Simulation summary

Crystal, Symmetry, System, Theory, Result
AuCu3Sn4Sr2, C222, "Ba incorporated on the Sr sublattice, 1 in every 6 substituted", GGA-PBEsol, substitution energy -0.1 eV
Ni2PdPtSi2, P21/m, -, r²SCAN, density of electronic states g(E) within roughly 0.4 eV on either side of the Fermi level 0.184 states/eV per atom
Co6MoTi, P4/mmm, "neutral Mo antisite on the Ti site, 32-atom cell, μ_i = μ_i(pure element)", GGA-PBEsol, E_form 1.0 eV
Al3IrRu2Sc3 (10-10) surface, P-62m, d_slab = 5.9 Å, GGA-PBEsol, vacuum work function 3.8 eV